Formula  Space group  Case  Theory  Remark  Result
layer of adsorbed C5H5 on a Mo(110) slab  -  in-plane cell area 1.75 nm²  rev-vdW-DF2  -  WF at 0.6 per nm² 4.41 eV; mean net charge per adsorbate from Bader analysis, coverage 0.6 per nm² -0.92 e; WF at 1.1 per nm² 4.06 eV; mean net charge per adsorbate from Bader analysis, coverage 1.1 per nm² -0.96 e; WF at 1.7 per nm² 3.71 eV; mean net charge per adsorbate from Bader analysis, coverage 1.7 per nm² -1.00 e
amorphous SiO2 of ordinary density, built by bond switching  -  one N2 molecule, at one cell's bottleneck, in a ring of 7 Si and 7 O atoms, centred 2.38 Å from the nearest atom of the undisturbed glass, closest contact N to O 2.55 Å  transition-state theory on r2SCAN+rVV10  this method missed its lab check on average over such films; the glass is a bond-switching model; uncertain by an order of magnitude or more; this model of silica is too open, and so too permeable  log₁₀[P/(mol m⁻¹ s⁻¹ Pa⁻¹)] (that cell, dilute gas, 25 °C) -25.7; log₁₀[P/(mol m⁻¹ s⁻¹ Pa⁻¹)] (that cell, dilute gas, 200 °C) -21.8; log₁₀[P/(mol m⁻¹ s⁻¹ Pa⁻¹)] (that cell, dilute gas, 400 °C) -19.8; log₁₀[P/(mol m⁻¹ s⁻¹ Pa⁻¹)] (that cell, dilute gas, 900 °C) -17.6
IGZO  P2/m  Al_Ga–N_O, Ga and Zn ordered in rows, charge +2, spin 1/2, on the O site with 2 Ga and 2 Zn at a mean 1.99 Å, about Cs symmetry, nucleus: O with 2 Ga at 1.86 to 1.93 Å and 1 Zn at 2.06 Å, 3.09 Å from the atom with the most spin, mean of 2 alike  DD-PBE0 on HSE06 geometries  -  isotropic ¹⁷O HFCC -4.06 MHz; anisotropic part b of the ¹⁷O hyperfine interaction (A∥ = a_iso + 2b) -1.94 MHz; nuclear quadrupole coupling constant of ¹⁷O 4.03 MHz; spin-up minus spin-down electron count in the atom's Voronoi cell 0.010 electrons
amorphous HfO₂ surface with OH at an areal density of 6.7 nm⁻²  -  surface O atom (bonded to 2 H and Hf; donating 2 H bonds to O; 1.2 Å below the adsorbate-free surface's top heavy atom) beside reacted CF3COOH (split into C2F3O2 (on Hf) and H (on O)), surface coverage 0.84 nm⁻²  HSE06 ΔSCF on r2SCAN+rVV10 geometries  its lab check passed, but had no case like this; one small patch, and a learned potential made the glass; other products may be lower  O 1s core-level binding energy (CLBE, from the surface's pre-adsorption vacuum level, aligned to one measured peak) 538.33 eV; O 1s chemical shift referenced to the substrate's own O 1s line 3.98 eV